DFT results

## Li5IrO4 in C2/m
HSE12s results
net spin moment: 0.2 μB/atom

## F6 Ti1 Y1 in Fm-3m, (110) biaxial strain, ε∥ = +1%, ε⊥ = 0
WC results
net spin moment: 0.1 μB/atom

## Fe1 In12 in Im-3
DFT-PBEsol results
net spin moment: 0.2 μB/atom

## Nb2 Ni1 O6 in P42/mnm
DFT-HSE06 results
net spin moment: 0.2 μB/atom

## Cr1 Mg2 N3 in C2/c
SOGGA results
net spin moment: 0.2 μB/atom

## Fe5 Ge2 in Ibam
DFT-r2SCAN results
remark: doubtful: it relaxed to a cell whose proportions differ from the given one's by over 8%
net spin moment: 1.8 μB/atom

## Al1 Co1 Mn1 Pt1 in F-43m
DFT (LDA) results
net spin moment: 1.2 μB/atom

## C4H14F2CoN2O6 in P21/c
DFT-r2SCAN results
net spin moment: 0.1 μB/atom

## Br4 Cs2 Mn1 in I4/mmm, constrained to the Cs2MnCl4 lattice
DFT (LDA) results
net spin moment: 0.7 μB/atom

## F6 Hf1 V1 in Fm-3m
TASK results
net spin moment: 0.4 μB/atom

## Co3Al4 in I4/mmm
PBEsol+SOC results
net spin moment: 0.3 μB/atom

## RhCo4 in I4/m
DFT-PBEsol results
net spin moment: 1.5 μB/atom

## Ni3 Ru5 in Im-3m
HISS results
net spin moment: 0.6 μB/atom

## Co2 Ga1 Ni1 in P4/mmm
SCAN results
net spin moment: 0.8 μB/atom

## Ba1 Er2 O5 Pd1 in Immm
BEEF-vdW results
remark: doubtful: the cell isn't fully relaxed
net spin moment: 0.7 μB/atom

## Cr2GeN in P63/mmc, on the lattice of Ti2GeN
DFT-HSE06 results
net spin moment: 1.5 μB/atom

## F6 Na1 U1 in R-3
PBEsol+SOC results
net spin moment: 0.1 μB/atom

## pyrochlore Lu2V2O7 in Fd-3m, at 4 GPa
revTPSS results
net spin moment: 0.2 μB/atom
experimental value: Lu2V2O7 (pyrochlore, Fd-3m) at ambient pressure: saturation moment per atom 0.169 μB (4.2 K)

## Co2 Fe1 Ni1 in I-4m2, (001) biaxial strain, ε = -1.6%
DFT (LDA) results
net spin moment: 1.5 μB/atom

## SrCo2Mn2O8 in R-3
DFT-r2SCAN results
net spin moment: 0.0 μB/atom

## Ag6 Au2 Mn1 in P-1
HISS results
net spin moment: 0.5 μB/atom

## Fe1 Lu1 Si1 in Cmcm
DFT (LDA) results
net spin moment: 0.2 μB/atom

## Mn1 O8 Rh2 W1 in Cmmm, (100) biaxial strain, ε = -3.6%
OFR2 results
net spin moment: 0.2 μB/atom

## Cr2 Hf2 N5 V1 in R3m
DFT-PBEsol results
remark: doubtful
net spin moment: 0.2 μB/atom